First-principles data

Compound; Space group; Method; Result
Ba(OH)Br; Pnma, orthorhombic; DFT-r2SCAN; "O–H nearest-neighbor distance 0.96 Å; Ba–O nearest-neighbor distance 2.61 Å; H–Br nearest-neighbor distance 2.93 Å"
Cs2ZrSe3; Cmcm, orthorhombic; r²SCAN+rVV10; "Zr–Se nearest-neighbor distance 2.48 Å; Cs–Se nearest-neighbor distance 3.59 Å"